Simulation summary

Q: What does LAK on r2SCAN geometries give for a Zn atom (bonded to 4 O at 1.92 to 2.04 Å) in a-InGaZnO4 cooled at a rate of 270 × 10¹² K/s (defect-free quenched configuration #6) (remark: such values missed their lab check; a learned potential made the glass)?
A: The quadrupole coupling C_Q of ⁶⁷Zn is 30.0 MHz.